Computed values

Within PET-MAD, on structures that it relaxed and DFT didn't, a (0001)-oriented trigonal Mg2B surface [P-3m1] (remark: on the second side of (0001), nearest to Mg) is found to have a barrier to splitting adsorbed H2O by a learned potential, which relaxed the structures of 0.17 eV and a transition-state energy for splitting H2O by a learned potential, which relaxed the structures of -0.35 eV. a (100)-oriented cubic ScZr6N8 surface [Fm-3m] was studied in PET-MAD, on structures that it relaxed and DFT didn't (remark: on the ScZr2N4 side of (100), O next to Zr, H to N and Zr), where its barrier to splitting adsorbed H2O by a learned potential, which relaxed the structures equals 0.01 eV and its transition-state energy for splitting H2O by a learned potential, which relaxed the structures equals -1.09 eV.